DFT (r2SCAN) gives Al3Ba4Zn2 [C2/m] a plasma energy ħω_p of 2.20 eV, a root-mean-square Fermi velocity of 2.75 ×10⁵ m/s, a ρ0 × λ of 32.4 ×10⁻¹⁶ Ω m², a smallest principal plasma frequency of 1.48 eV, a highest plasma frequency ωp in any direction of 3.11 eV and a ρλ product along the best axis of 19.2 ×10⁻¹⁶ Ω m².
r2SCAN+U gives MoNaO8PuS [I-4] a mean atoms-in-molecules (AIM) charge on Na of 0.91 e, a mean atoms-in-molecules (AIM) charge on Pu of 2.31 e, a mean atoms-in-molecules (AIM) charge on Mo of 2.80 e, a mean atoms-in-molecules (AIM) charge on S of 4.07 e and a mean atoms-in-molecules (AIM) charge on O of -1.26 e.
r2SCAN+U+rVV10 shifted to the HSE06 gap predicts that Br8CsFe2Rb [P-1] has a direct absorption onset at α = 1 μm⁻¹ of 3.11 eV, a calculated E_onset − Eg of 0.03 eV, a direct absorption onset at α = 10 μm⁻¹ of 3.21 eV, a 589 nm absorption coefficient due to k-conserving transitions of 0.00 per μm and a theoretical maximum power conversion efficiency of a 0.5 μm thick solar cell from direct absorption of 3.4 %.
hybrid DFT (HSE06) predicts that LiMgPdF6 [P42nm] has a calculated minimum direct energy gap of 2.42 eV.
DFT (r2SCAN) predicts that BiGaO9Se3 [P212121] has an electron DOS effective mass of 5.6 m0, an effective density of states for electrons at T = 300 K of 3.3e+20 cm^-3, an energy of the next conduction band above the lowest one of 0.00 eV, a valence-band hole effective mass of 6.7 m0, a mh* (DOS) of 6.6 m0 and an effective valence band density of states (300 K) of 4.3e+20 cm^-3.
DFT (r2SCAN) gives GeSbV [P4/nmm] a reflectivity at 450 nm of 55 %, a reflectivity at 550 nm of 54 %, a reflectivity at 633 nm of 53 % and a reflectivity at 650 nm of 53 %.
DFT (r2SCAN) predicts that BaCuRhSb2 [P4/nmm] has a calculated E_gap with SO coupling of 0.00 eV.
r2SCAN+rVV10 gives Br12CaCs4Ge3 [Im-3m] an energy above the ground-state hull of 20 meV/atom, a cohesive energy of 3.24 eV per atom and a density of 4.26 g cm⁻³.
DFT (r2SCAN) gives Al3TaTi2 [Cmmm] a mean atoms-in-molecules (AIM) charge on Ti of 0.91 e, a mean atoms-in-molecules (AIM) charge on Ta of -0.72 e and a mean atoms-in-molecules (AIM) charge on Al of -0.37 e.
r2SCAN+rVV10 gives Br6InRbTh [P-31c] an ab-plane hole mass of 23 m0.
DFT (r2SCAN) gives B6Ba2MgO12 [R-3] a shear modulus μ of 34.9 GPa, a modulus of elasticity of 89.3 GPa, a Poisson coefficient of 0.28, a density of 3.84 g cm⁻³, a bulk modulus of 62.2 GPa and a Ranganathan–Ostoja-Starzewski anisotropy index of 3.8.
r2SCAN+rVV10 predicts that cesium uranyl bromide [P21/c] has a stiffness coefficient c46 of 0.0 GPa.
DFT (r2SCAN) gives NbPd2Zn3 [P4/mmm] a distance between the nearest palladium and zinc atoms of 2.62 Å and a distance between the nearest niobium and zinc atoms of 2.81 Å.
DFT (r2SCAN) predicts that NbW2Mo3 [Imma] has a plasma energy ħω_p of 7.03 eV, a root-mean-square Fermi velocity of 8.27 ×10⁵ m/s, a ρ0 × λ of 8.73 ×10⁻¹⁶ Ω m², a smallest principal plasma frequency of 6.97 eV, a highest plasma frequency ωp in any direction of 7.09 eV and a ρλ product along the best axis of 8.57 ×10⁻¹⁶ Ω m².
r2SCAN+rVV10 gives LaS4Sn2 [Cmcm] a density of states at the Fermi energy of 0.43 per eV per atom.
r2SCAN + SOC predicts that Cl2Na2O5Pa2 [I4/mmm] has a valence-band spin splitting of 0.00 meV, a valence-band linear Rashba/Dresselhaus spin-splitting coefficient of 0.00 eV Å, a spin-orbit-induced spin splitting in the conduction band of 0.00 meV and a SOC-induced spin-splitting parameter α (conduction band) of 0.00 eV Å.
DFT (r2SCAN) predicts that Mg2P6Pd21 [Fm-3m] has a Vzz at the Mg nucleus of 0.00 ×10²¹ V/m², a Vzz at the P nucleus of 1.93 ×10²¹ V/m² and an EFG asymmetry parameter η at the P site of 0.00.
DFT (r2SCAN) predicts that In8MgPd6 [R-3] has a 4d orbital population per Pd atom (occupied states) of 9.4, a band center ε_4d − EF of occupied Pd states of -3.37 eV, a 5s orbital population per In atom (occupied states) of 1.1, a band center ε_5s − EF of occupied In states of -6.06 eV, a 5p orbital population per In atom (occupied states) of 2.1 and a band center ε_5p − EF of occupied In states of -3.32 eV.
DFT (r2SCAN) gives Al2COSc6 [Fm-3m] a real dielectric function ε1(633 nm) of 15 and an imaginary part of the dielectric function at 633 nm of 23.
DFT (r2SCAN) gives Al3H12La [R-3m] an ab-plane hole mass of 1.5 m0 and a hole effective mass along c of 0.84 m0.
DFT (r2SCAN) gives Cr2Fe2GeMn2Si [P-4m2] (remark: metallic, and in good metals electrons carry most of the heat) a Pugh's ratio B/G of 2.02, a longitudinal elastic wave velocity (vl) of 5.10 km/s, a transverse speed of sound of 2.78 km/s, an average sound velocity of 3.11 km/s, a T_Debye of 393 K and a glass limit of κ_lat of 1.1 W/m·K.
DFT (r2SCAN) gives zinc tetracyanonickelate(II) [P42/mcm] a 3d orbital population per Zn atom (occupied states) of 9.9, a Zn 3d-band center vs. VBM (occupied states) of -5.07 eV, a 3d orbital population per Ni atom (occupied states) of 8.6, a Ni 3d-band center vs. VBM (occupied states) of -1.29 eV, a 2p orbital population per C atom (occupied states) of 2.5 and a C 2p-band center vs. VBM (occupied states) of -3.67 eV.
DFT (r2SCAN) predicts that MgHf2Zr3N6 [C2/m] has a hafnium 5d density of states at the Fermi energy per eV per hafnium atom of 0.32, a zirconium 4d density of states at the Fermi energy per eV per zirconium atom of 0.55 and a nitrogen 2p density of states at the Fermi energy per eV per nitrogen atom of 0.097.
r2SCAN+rVV10 gives C30H32N2O2S2Si2 [P-1] a hole effective mass along a direction 32° from [1−10] of 4.2 m0, a hole effective mass along a direction 23° from [110] of 12 m0 and a hole effective mass at 16 degrees from the crystallographic c direction of 35 m0.
r2SCAN+rVV10 predicts that AgK2TaTe4 [Fddd] has a Bader volume averaged over K sites of 24.0 Å^3, a Bader volume averaged over Ag sites of 24.2 Å^3, a Bader volume averaged over Ta sites of 18.4 Å^3 and a Bader volume averaged over Te sites of 48.9 Å^3.
DFT (r2SCAN) gives HfTi5 [P-62m] a shear modulus μ of 50.4 GPa, a modulus of elasticity of 132 GPa, a Poisson coefficient of 0.31, a density of 6.37 g cm⁻³, a bulk modulus of 115 GPa and a Ranganathan–Ostoja-Starzewski anisotropy index of 0.05.
DFT (r2SCAN) predicts that potassium hexafluorobromate [R-3m] has a Vzz at the K nucleus of 0.48 ×10²¹ V/m², an EFG asymmetry parameter η at the K site of 0.00, a modulus of the potassium nuclear quadrupole coupling e²Qq/h of 0.704 MHz, a highest pure quadrupole resonance frequency of potassium of 0.352 MHz, a Vzz at the Br nucleus of 1.44 ×10²¹ V/m² and an EFG asymmetry parameter η at the Br site of 0.00.
r2SCAN+rVV10 gives Y8SbTe4Se3 [R-3m] a reflectivity at 450 nm of 20 %, a reflectivity at 550 nm of 26 %, a reflectivity at 633 nm of 40 % and a reflectivity at 650 nm of 43 %.
r2SCAN+U+rVV10 gives Br6Mn2Zn [C2/c] a calculated E_gap of 3.45 eV.
r2SCAN+U gives KO14P4V2 [P-1] a Bader volume averaged over K sites of 19.9 Å^3, a Bader volume averaged over V sites of 7.2 Å^3, a Bader volume averaged over P sites of 2.8 Å^3 and a Bader volume averaged over O sites of 15.6 Å^3.
DFT (r2SCAN) predicts that terbium trialuminide [R-3m] has an E_form of -0.48 eV per atom.
DFT (r2SCAN) predicts that PdRu4Zr5 [P4/mmm] has an Im ε_inter at ħω = 3 eV of 18 and an Im ε_inter at ħω = 5 eV of 14.